When a 2D slab of Mo2 S1 Se3 (+0.8% uniaxial strain along the shortest lattice vector) is calculated with LDA (remark: doubtful), the E_vac − E_CBM is 3.76 eV. When a 2D slab of In1 Te1 is calculated with GGA-PBEsol, the E_vac − E_CBM is 3.81 eV. When a 2D slab of Br2 Zr1 is calculated with HSE06@PBE, the E_vac − E_CBM is 3.34 eV. When a 2D slab of In1 Sb1 Se1 Te2 is calculated with r²SCAN (remark: doubtful), the E_vac − E_CBM is 4.26 eV. We ran HSE06@PBE on a 2D slab of Cd1 I2 (-3% in-plane biaxial strain) and found that its E_vac − E_CBM is 3.37 eV. We ran GGA-PBE on a 2D slab of F8 Sn1 Ti1 (-1% in-plane biaxial strain) and found that its E_vac − E_CBM is 6.69 eV. We ran GGA-PBE on a 2D slab of Mo1 S2 and found that its E_vac − E_CBM is 4.25 eV. We ran HSE06@PBE on a 2D slab of Bi1 Sb1 Sn1 Te4 (+1% in-plane biaxial strain) and found that its E_vac − E_CBM is 4.22 eV. When a 2D slab of Sn1 Te1 (uniaxial ΔL/L_0 = -1.5% along the in-plane direction orthogonal to a shortest lattice vector) is calculated with RPBE (remark: doubtful: the k-points may have missed a band edge, or a crossing of bands), the E_vac − E_CBM is 3.19 eV. We ran PW91 on a 2D slab of Se1 Te1 W1 (remark: doubtful) and found that its E_vac − E_CBM is 3.26 eV. We ran HSEsol on a 2D slab of Bi5 Sb1 Te9 (-0.5% in-plane biaxial strain) and found that its E_vac − E_CBM is 4.31 eV. When a 2D slab of F1 I1 Pb1 (-1.5% in-plane biaxial strain) is calculated with GGA-PBE, the E_vac − E_CBM is 4.15 eV. We ran r²SCAN on a 2D slab of Mo1 O6 W1 (remark: doubtful) and found that its E_vac − E_CBM is 7.79 eV. We ran HSE06@PBE on a sheet of Sn5S9Se (remark: doubtful) and found that its E_vac − E_CBM is 4.96 eV. We ran LDA on a 2D slab of Ga1 S1 and found that its E_vac − E_CBM is 3.64 eV. We ran PBE+D3 on a 2D slab of Bi2 Se1 Te2 (-0.75% in-plane biaxial strain) and found that its E_vac − E_CBM is 4.33 eV. We ran GGA-PBEsol on a 2D slab of Ga1 Se1 (using the GaTe cell parameters) and found that its E_vac − E_CBM is 5.41 eV. We ran HSE on a 2D slab of S2 Sn1 and found that its E_vac − E_CBM is 5.05 eV. We ran WC on a 2D slab of Mo1 O3 (+2% in-plane biaxial strain) and found that its E_vac − E_CBM is 6.61 eV. We ran HSE on a 2D slab of Ge1 Se1 and found that its E_vac − E_CBM is 3.15 eV. When a 2D slab of S1 Se1 Sn1 is calculated with GGA-PBEsol (remark: doubtful), the E_vac − E_CBM is 5.38 eV. We ran GGA-PBEsol on a 2D slab of B1 C1 Ga1 O1 (remark: doubtful) and found that its E_vac − E_CBM is 4.68 eV. When a sheet of HfZrS4 is calculated with r²SCAN, the E_vac − E_CBM is 5.19 eV. When a 2D slab of Ga1 In3 Se4 (+1% in-plane biaxial strain) is calculated with HSE06@PBE, the E_vac − E_CBM is 4.07 eV. We ran r²SCAN on a 2D slab of Cr1 I3 and found that its E_vac − E_CBM is 4.68 eV. When a sheet of Tl2Ga2SSe3 is calculated with HSE (remark: doubtful), the E_vac − E_CBM is 5.14 eV. We ran HSE06@PBE on a 2D slab of Pt1 S1 Se1 (+2.4% in-plane biaxial strain) (remark: doubtful) and found that its E_vac − E_CBM is 4.48 eV. When a 2D slab of Pt1 S4 Sn1 (+1% in-plane biaxial strain) is calculated with HSE06@PBE, the E_vac − E_CBM is 4.67 eV. We ran RPBE on a 2D slab of Al2 S1 Se1 (+6% in-plane biaxial strain) and found that its E_vac − E_CBM is 3.92 eV. We ran GGA-PBE on a 2D slab of Bi2 O1 Te2 (remark: doubtful) and found that its E_vac − E_CBM is 3.92 eV. When a 2D slab of Se2 Ti1 (using the HfSe2 cell parameters) is calculated with GGA-PBEsol, the E_vac − E_CBM is 5.42 eV. When a sheet of SnGeSeTe (+1.6% uniaxial strain along a shortest lattice vector, other dimensions held) is calculated with HSE06@PBE (remark: doubtful), the E_vac − E_CBM is 3.13 eV.